Computed values

We ran SevenNet-0 (machine-learned potential) on a sheet of UWO4F4 (remark: doubtful: the cell and its end members may not have kept one structure) and found that its alloy formation energy referenced to the corresponding UO$_2$F$_2$ and WO$_2$F$_2$ sheets is -40.85 meV atom⁻¹.